Calculated properties

Crystal; Symmetry; Case; Theory; Shortest O–Zn separation, defect charge 0 [angstrom]; Magnitude of the O displacement from its lattice site for defect charge 0 [angstrom]
ordered ZnSe0.25S0.75; P-43m; O on the Se site (O_Se), ordered phase of the alloy; DD-RSH-CAM; 2.03; 0.01